Calculated properties

decomposition of CH3CH2I* to CH2CH2I* + H* over Rh(111) in the presence of coadsorbed cyclopentadienyl (Cp) at 1.9 nm⁻², A = 1.57 nm² / rev-vdW-DF2 (remark: this method missed its lab check on clean surfaces' barriers; an adsorbed state may be short-lived; only an estimate, as no saddle converged; further bonds break past the saddle) / activation energy of the reverse reaction from the separately adsorbed products: 0.64 eV
NO adsorbed on the Ir(100) surface / detailed balance with unit sticking on rev-vdW-DF2 (remark: this method missed its lab check on binding energies) / log₁₀ of the desorption rate coefficient in s⁻¹ at 200 °C: -10.4 / log₁₀ of the desorption rate coefficient in s⁻¹ at 300 °C: -5.7 / log₁₀ of the desorption rate coefficient in s⁻¹ at 400 °C: -2.5
a-InZnO (In:Zn = 2:1), Zn atom (bonded to 4 O at 1.93 to 2.04 Å), defect-free, melt-quenched sample 8 / r2SCAN with semicore states (remark: such values missed their lab check; a learned potential made the glass) / QCC C_Q for Zn-67: 34.6 MHz
gaseous SiH(OEt), name: ethoxohydridosilicon / binary-encounter-Bethe (BEB) theory on Hartree-Fock orbitals with an ωB97M-V threshold (remark: this method missed its lab check) / maximum total EI cross section: 10.4 Å²
theta-Al2O3 in C2/m, substitutional fluorine impurity at the oxygen site adjacent to a substitutional magnesium impurity at the aluminum site, charge -1, spin 1/2, on the O site with 3 Al at a mean 1.83 Å and the Al site with 6 O at a mean 1.93 Å, about C1 symmetry, nucleus: Al with 6 O at 1.78 to 2.04 Å, 3.23 Å from the atom with the most spin / DD-PBE0 on HSE06 geometries (remark: this charge is never the stable one; the isotropic part lacks core polarization) / a_iso(²⁷Al): 70.7 MHz / ²⁷Al dipolar hyperfine coupling b (A∥ = a_iso + 2b): 2.76 MHz
aqueous oxidation of the Ge-H bond of GeH2(SiH3)-H (a SiGe cluster model) by H2O2 with NH3, 3 extra explicit H2O, preassociated etchant at 1 mol/L, concerted oxidation / ωB97M-V/SMD//B3LYP-D4 (remark: this method missed its lab check) / electronic energy ΔE of the prereaction complex referenced to the free reactants: -22.5 kJ/mol / electronic energy change from the isolated reactants to the product complex: -383.7 kJ/mol
elementary step MoO2Br2* → MoO2Br* + Br* on the Si termination of tetragonal MoSi2(112) at 8.1 nm⁻² Cl precoverage, A = 1.24 nm² / RPBE//rev-vdW-DF2 (remark: the layer has a lower arrangement that the search missed; the barrier may be far too high, as the path may not begin at the reactant's lowest pose; the saddle has no imaginary mode on a rigid slab; the surface itself rearranges; the layer rearranges into a higher form than its reference, and a lower one may exist; may include a further rebuilding of the surface) / TS energy vs. gas-phase reactant: 3.43 eV
CF4/Ge(100)-(2×1)-H (one H bonded to each dimer atom), coverage 0.78 × 10¹⁴ cm⁻², molecular state / r2SCAN+rVV10 (remark: not checked against measurements) / ΔE_ads (negative means binding): -0.19 eV
pristine monoclinic HfO2(-111), C atom (in C6H18HfN3; bonded to 3 H and N; one of 6 alike) of the adsorbed product of the step Hf(NMe2)4 → Hf(NMe2)3* + NMe2*, at a coverage of 0.76/nm² / HSE06 ΔSCF on r2SCAN+rVV10 geometries (remark: not checked against measurements; the product may have lower forms) / C 1s CLS referenced to C bonded to 3 H and N in free Hf(NMe2)4, average of 8 like atoms: 0.06 eV
amorphous In-Ga-Zn-O (In:Ga:Zn = 3:2:1), O atom (bonded to 1 In and 3 Ga; 2.81 Å from the defect) at an O vacancy holding one H (charge -1; as H on metal; the missing O was bonded to 2 In and 2 Ga; nearest metals Ga at 1.6 Å, Ga at 1.7 Å, In at 2.5 Å, In at 2.9 Å and In at 3.5 Å) / HSE06 on r2SCAN geometries (remark: such values missed their lab check; a learned potential made the glass; metals trap two of the electrons, and in HSE06 such forms are almost never as stable as charge +1; includes a lasting rearrangement of the glass) / oxygen-17 quadrupolar coupling C_Q: 2.46 MHz
oxidative reaction of the ClO⁻ ion with the Ge–Ge linkage of GeH2(OH)–GeH3 (a molecular model of germanium) in aqueous medium, 3 additional explicit water molecules, 1 M etchant, stepwise oxidation / ωB97M-V/C-PCM//B3LYP-D4 (remark: this method missed its lab check) / free energy of the pre-reaction complex with respect to the isolated reactants at 25 °C: 25.8 kJ/mol / G_rel of the intermediate (adduct, 25 °C, separated reactants as reference): 26.4 kJ/mol / Gibbs energy of the second transition state relative to the separated reactants (Ge-O forms, Ge-Ge breaks and O-Cl breaks, 25 °C): 83.3 kJ/mol / product-complex free energy at 25 °C, referenced to the free reactants: -335.1 kJ/mol
amorphous Si3N4 substrate covered with NH2 at 4.3 per nm² and NH at 4.3 per nm², etch step (*N)2SiF2 + HF(g) + NH3(g) → (*N)SiF3 + *NH + NH3(g) (HF breaking the Si-N back bond, with NH3 as the proton's relay; once the site has reacted with 1 HF), 1.16 nm² slab cell, reaction at the Si with starting bonds of 1.59 and 1.60 Å to F and 1.71 and 1.73 Å to N, of which the 1.71 Å one is cleaved / rev-vdW-DF2//r2SCAN+rVV10 (remark: r2SCAN+rVV10 missed its lab check on barriers; a lower path may exist; its edge-sharing tetrahedra may be unusually reactive; one patch of a glass that a learned potential made; one site of one small amorphous model; the surface is metastable, as it has a lower form) / energy barrier from the adsorbed reactants to the transition state: 1.00 eV / ΔE‡ measured from the separated reactants: -0.25 eV / Ea,rev (from adsorbed products): 0.79 eV